Simulation summary

r2SCAN gives a (11-20)-oriented surface of Al2Ga3N3P2 (R3m, No. 160) (6.8 Å thin film) a mean nearest-neighbour (NN) spacing of 1.959 Å, a separation of the film's two opposite outermost atomic planes of 6.373 Å and a smallest interatomic separation of 1.811 Å.
MS2 predicts that MnNaCs2H6 (P-3m1, No. 164) has a max. atomic spin moment ms of 1.940 Bohr magnetons.
PBEsol predicts that Zn substituting for Al in Al2SiS (I-42d) (1 in 32) has a cell spin magnetic moment of 0.979 Bohr magnetons and a max. atomic spin moment ms of 0.117 Bohr magnetons.
PET-OMat-S (machine-learned potential) predicts that GaIn3Pd8Sr4 (Fmm2, No. 42) has a transverse acoustic velocity vT in polycrystalline form of 1.679 km/s and a Debye temperature ΘD from the average sound velocity of 193.6 K.